* TiNaKF6 (#14): DFT-r2SCAN formation energy -3.49 eV/atom